First-principles data

Calculations on Ca2Pd2Al4SiGe (Amm2) with DFT (LDA) (remark: doubtful: it includes the strain energy of another functional's geometry) yield a formation energy referenced to the I4mm phases of CaPdAl2Ge and CaPdAl2Si of 0.450 meV atom⁻¹.